With rev-vdW-DF2, we obtain for an ordered monolayer of the alkyne C12H5F17 (Si-H* + R-C≡CH → Si-CH=CHR*, R = 1H,1H,2H,2H-perfluorodecyl) on H-passivated Si(111) surface with one H per top-layer Si (coverage 2.61 molecules nm⁻², 1 per surface cell) (remark: this kind of calculation missed its lab check; such tilts were far too large) a tilt of the tails from the surface normal of 48 degrees.

With RPBE//rev-vdW-DF2, we obtain for an adsorbed SiH layer on Si-terminated h-MoSi2(10-11) (surface cell area 1.07 nm²) (remark: not checked against measurements) a mean formation energy per adsorbate (13.1 per nm², against SiH4(g) and H2(g)) of 0.19 eV and a mean formation energy per adsorbate (14.1 per nm², against SiH4(g) and H2(g)) of 0.29 eV.

With CCSD(T)//ωB97X-D3(BJ), we obtain for gaseous RhS2 (name: rhodium disulfide) (remark: not checked against measurements; a ground state's spin is unsure; a species has a lower, rearranged form; lacks the spin-orbit correction) a vertical ionization energy of 9.01 eV and an adiabatic electron affinity of 2.99 eV.

Calculations on Si2Cl6 adsorbed on bare cubic TaN(100), distorted (coverage 0.65 per nm², intact) with r2SCAN+rVV10 (remark: partly dissociated, with a bond stretched by over 18%; the thin slab distorts; the surface is metastable, as it has a lower form) yield a shortest bond from adsorbate Si to surface Ta of 2.82 Å, a shortest bond from adsorbate Cl to surface Ta of 2.50 Å, a shortest bond from adsorbate Si to surface N of 1.78 Å, a largest change in Si-Cl bond length on adsorption of 0.488 Å and a largest change in Si-Si bond length on adsorption of 0.409 Å.

With r2SCAN-D4//ωB97X-D3(BJ), we obtain for the gas-phase dissociative ionization e⁻ + ZnEt(SiMe3) → ZnEt + SiMe3⁺ + 2 e⁻ (remark: not checked against measurements) a thermochemical threshold energy at 0 K of 8.93 eV.

Calculations on an O atom (bonded to 4 Hf at 2.01 to 2.48 Å; 4.2 Å into the amorphous HfO2 from the electrode's outer plane) in a stack of HfO2 (amorphous) contacted on both sides by Ti3AlC(001) with r2SCAN ΔSCF (remark: atoms' shifts narrowly missed their lab check; one small model of the interface; the stack's own moments are left out; the oxide's binding energies are probably too high) yield a core-level O 1s binding energy (from the Fermi level, calibrated to one measured line) of 531.59 eV.

Calculations on a v_Si-Ti_Si pair in 4H-silicon carbide (4H polytype, charge -2, spin 1, on the hexagonal site of Si and the quasi-cubic site of Si, about Cs symmetry, nucleus: Si with 4 C at 1.84 to 1.91 Å, 3.65 Å from the atom with the most spin) with DD-PBE0 on HSE06 geometries (remark: the isotropic part lacks core polarization) yield an isotropic ²⁹Si hyperfine coupling a of 11.1 MHz and an axial ²⁹Si hyperfine coupling b (A∥ = a + 2b) of 0.08 MHz.

Calculations on a H_i-F_O pair in HZO (Pc, no. 7) (polar orthorhombic phase, Hf and Zr in alternate (001) planes, charge +1, spin 1/2, on the O site with 1 Hf and 2 Zr at a mean 2.11 Å, about C1 symmetry, nucleus: Hf with 7 O at 2.04 to 2.27 Å, 3.22 Å from the atom with the most spin) with r2SCAN on HSE06 geometries (remark: this charge is never the stable one) yield a net spin on the atom (in its Voronoi cell) of 0.095 electrons.

With RPBE, we obtain for C at the coincidence-site interface joining Ir(111) to TiN(001) (1.02 nm² of interface per solute atom, surface cell ratio 16:11, relative rotation 4.3°, residual TiN strain 3.6% / 0.3%) (remark: the same calculation in r2SCAN missed its lab check; an idealized interface, with no sites tried inside the TiN) a Rice-Wang change in the work of separation per solute atom (negative if embrittling) (solute on the Ir fracture surface) of -0.04 eV.

Calculations on the reaction [C5H7O2]* + Hf(NMe2)4 → NMe2* + [C5H7O2]Hf(NMe2)3* (Hf(NMe2)4 = tetrakis(dimethylamido)hafnium) at a full inhibitor layer of acetylacetone (enol) (bound by Hacac → C5H7O2* + ½ H2; 3.3 per nm²) on bare Mo(110) surface (1.54 nm² supercell) with r2SCAN+rVV10 (remark: not checked against measurements; a higher saddle may lie on the way; an unconfirmed saddle) yield a transition-state energy (relative to the separated reactants) of 2.18 eV and an activation barrier (from the adsorbed state) of 2.94 eV.

Calculations on the formation of SiCl2F* and an adsorbed chlorine atom from SiCl3F* on silicon-terminated C49-type TiSi2(021) (Miller indices for a < c < b) with optB88-vdW//rev-vdW-DF2 (remark: not checked against measurements) yield a reaction energy (each species adsorbed separately) of -1.08 eV.

Calculations on the reaction RuF5* + AlH3* → AlH3F* + RuF4* on the Al-terminated RuAl(100) surface with harmonic transition-state theory on optB88-vdW//rev-vdW-DF2 (remark: the same calculation in rev-vdW-DF2 missed its lab check on barriers) yield a log10 of the forward rate constant in s⁻¹ (200 °C, per site at unit coverages) of 5.4, a log10 of the forward rate constant in s⁻¹ (300 °C, per site at unit coverages) of 6.8, a log10 of the forward rate constant in s⁻¹ (400 °C, per site at unit coverages) of 7.8 and a log10 of the backward rate constant in s⁻¹ (300 °C, per site at unit coverages) of -13.3.

With HSE06 on r2SCAN+rVV10 geometries, we obtain for 1L-WS2 on 2L-MoS2 (AbA BaB AcA from the bottom) (stacking order: bottom → top, anions: uppercase, in-plane lattices: strained to match) (remark: not checked against measurements) a theoretical band gap of 1.53 eV.

Calculations on Co-doped tetragonal (P42/nmc) HfO2 with Co on 6.25% of cation sites and compensating vacancies on 3.12% of O sites (stress-free, Hf30Co2O62 SQS supercell, one configuration) with r2SCAN (remark: not checked against measurements; the tetragonal cell is distorted, and is tetragonal only on average) yield a theoretical band gap (counting any defect levels) of 2.30 eV.

With rev-vdW-DF2, we obtain for SiF3N(CH3)2(ads) on CoSi2(111) with Si termination (remark: this method missed its lab check) an adsorption energy (negative if bound) of -0.53 eV and a formation energy (against CH4(g), NH3(g), SiH4(g), HF(g) and H2(g)) of -3.10 eV.

With r2SCAN, we obtain for a F_O-F_O pair in α-quartz silicon dioxide (P3221, no. 154) (charge 0, atom: Si with 1 F at 1.60 Å, 2 O at 1.62 to 1.63 Å and 1 Si at 2.33 Å, 1.1 Å from the defect) a Bader charge of Si (ground state) of 2.42 e and a change in the Bader charge of Si (from the perfect crystal) of -0.81 e.

With r2SCAN+rVV10, we obtain for Si impurity replacing Hf at the 180° DW on (010) in the polar o-phase (Pca2_1) of HfO2 (with the tetragonal pattern kept and the polar layers in register, at -1% biaxial strain across the polar axis, charge 0, defect at (0, 0, 0) of the non-polar parent's cell, one defect per 53 Å² of wall) (remark: not checked against measurements) a size of its energy difference between the two domains of 0.000 eV.

With scalar-relativistic Hartree-Fock, we obtain for a neutral Cl atom interacting with a neutral Os atom in vacuum (pair energy minus the sum of the isolated-atom energies, lowest state found) (remark: not checked against measurements) an interaction energy (0.3 Å apart) of 7526.4 eV, an interaction energy (0.35 Å apart) of 5041.6 eV, an interaction energy (0.4 Å apart) of 3488.4 eV, an interaction energy (0.45 Å apart) of 2458.7 eV, an interaction energy (0.5 Å apart) of 1768.6 eV and an interaction energy (0.6 Å apart) of 979.2 eV.

With transition-state theory on rev-vdW-DF2//r2SCAN+rVV10, we obtain for the reaction Ge2H6 → GeH3* + GeH3* on bare Ge(100), with buckled dimers (p(2×2)) (1.28 nm² cell, gas at 10 Pa) (remark: this method missed its lab check on sticking probabilities; a lower path may exist; other bonds change too; the product can fall back, so it assumes a further step that takes 1 s; with estimated vibrations) a log10 of the net rate per site in s⁻¹, ignoring competing reactions (150 °C) of -7.4, a log10 of the net rate per site in s⁻¹, ignoring competing reactions (250 °C) of -8.1, a log10 of the net rate per site in s⁻¹, ignoring competing reactions (350 °C) of -8.6 and a log10 of the net rate per site in s⁻¹, ignoring competing reactions (450 °C) of -8.9.

Calculations on gaseous BMe2(AsH3) (name: (arsine)dimethylboron) with B2GP-PLYP-D3(BJ)//ωB97X-D3(BJ) (remark: not checked against measurements) yield an anion vertical detachment energy (the anion is rearranged) of 3.12 eV.

Calculations on tricarbonyl(1,3-cyclohexadiene)ruthenium adsorbed on a full inhibitor layer of butylphosphonic acid (bound by BuPO3H2 → PC4H10O3* + ½ H2; 5.6 per nm²), less one molecule per cell, on clean (100)-oriented TiN surface (lateral cell area 1.78 nm², under 10 Pa of gas) with transition-state theory on rev-vdW-DF2//r2SCAN+rVV10 (remark: not checked against measurements; with estimated vibrations) yield a log10 of the equilibrium fractional coverage by the intact molecule, ignoring reactions (250 °C) of -10.5.

Calculations on HCHO(ads) on NiSi2(111) with Si termination with rev-vdW-DF2 yield a zero-point energy change on adsorption of 0.09 eV, a net Bader charge on the adsorbate of -1.34 e, a work function change on adsorption (one adsorbate per 1.15 nm²) of -0.03 eV and a highest harmonic wavenumber of the adsorbate of 2976 cm-1.

With transition-state theory on HSE06-D3(BJ)//r2SCAN+rVV10, we obtain for methoxo(methyl)bis(methylcyclopentadienyl)hafnium adsorbed on a full inhibitor layer of trimethoxy(propyl)silane (bound by Si(nPr)(OMe)3 + H* → SiC5H13O2* + CH4O; 2.5 per nm²) on amorphous HfO2 with 6.7 OH per 100 Å² of surface (lateral cell area 1.19 nm², under 10 Pa of gas) (remark: not checked against measurements; one patch of a glass that a learned potential made; with estimated vibrations) a log10 of the equilibrium fractional coverage by the intact molecule, ignoring reactions (250 °C) of -7.6.

With r2SCAN+rVV10//rev-vdW-DF2, we obtain for CCH2CH2CO_ads on ruthenium (0001) (remark: the same calculation in rev-vdW-DF2 missed its lab check) a formation energy (against CH4(g), H2O(g) and H2(g)) of 3.20 eV.

Calculations on zinc blende GaN with Lu on 41.7% of the cation sites (stress-free, one quasi-random Ga28Lu20N48 cell) with r2SCAN (remark: not checked against measurements) yield a lattice constant a of 4.752 Å.

Calculations on the gas-phase reaction RhCp(CO)(NMe3) → RhCp(CO) + NMe3 with a collision-limit estimate on CCSD(T)//PBE0-D3(BJ) (remark: not checked against measurements; a ground state's spin is unsure) yield a log10 of an upper bound on the high-pressure rate constant in s⁻¹ (200 °C) of 1.9, a log10 of an upper bound on the high-pressure rate constant in s⁻¹ (300 °C) of 4.9 and a log10 of an upper bound on the high-pressure rate constant in s⁻¹ (400 °C) of 7.0.

Calculations on gaseous MoCp2Cl2 with PBE0-D3(BJ) yield a dipole moment of 6.78 D, a HOMO energy of -5.55 eV, a theoretical HOMO-LUMO gap of 4.04 eV, a zero-point energy of 457.2 kJ/mol and a standard entropy at 298 K of 448 J/(mol K).

Calculations on the etch step (*Ge)(*Si)SiCl2 → the surface without it + SiCl2(g) (SiCl2 leaving; once the site has reacted with 1 HCl) on Si0.5Ge0.5(100)-(2×1) with its dimer atoms each bearing one Cl (1.22 nm² surface cell) with rev-vdW-DF2//r2SCAN+rVV10 (remark: r2SCAN+rVV10 missed its lab check on barriers; a lower path may exist; includes the strain of a crowded layer; one random arrangement of the alloy; the product is barely a minimum; the saddle may be that of another motion) yield a reverse barrier (from the adsorbed products) of 0.07 eV.

With r2SCAN-D4//ωB97X-D3(BJ), we obtain for the gas-phase ion-pair formation e⁻ + BMe(OiPr) → B(OiPr)⁺ + CH3⁻ + e⁻ (remark: not checked against measurements) a thermochemical threshold energy at 0 K of 10.91 eV.

With PBEsol on r2SCAN+rVV10 geometries, we obtain for a shorted capacitor of tetragonal (P4mm) BaTiO3 (001) between Pt(001) electrodes (17 cation planes thick, ending in TiO2, at -3% biaxial strain, fcc Pt strained to fit the film, abrupt single-domain model) (remark: the same calculation in r2SCAN+rVV10 missed its lab check; a band edge is near the Fermi level in r2SCAN+rVV10, so carriers may spill into the film; includes any change in the interface's bonding) a change in the electron barrier on polarization switching (pointing away from the electrode minus toward it) of 0.61 eV.

Calculations on Al vacancy in Al6Re (Cmcm) (site of multiplicity 8 and symmetry ..m) with RPBE + dilute-defect thermodynamics (remark: the same calculation in r2SCAN missed its lab check on diffusion in compounds) yield an effective (Arrhenius) formation energy at 300 °C (stoichiometric crystal) of 2.06 eV, an effective (Arrhenius) formation energy at 300 °C (0.2 at.% excess Al) of 2.23 eV and an effective (Arrhenius) formation energy at 300 °C (0.2 at.% excess Re) of 1.80 eV.

Calculations on the interstitial O2 molecule in InGaZnO4 (amorphous, 270 K/ps cooling) (void-adjacent site where it sits as triplet O2 in charge state 0, neither O bonded to a metal) with DD-PBE0 (remark: a learned potential made the glass; not checked against measurements, and a related check on crystals missed; one site in one model; includes a lasting rearrangement of the glass) yield an effective correlation energy U of 0.23 eV.